{"compound": "TiVC", "space_group": "I-42d", "method": "r²SCAN", "net magnetization [Bohr magnetons per atom]": 0.0}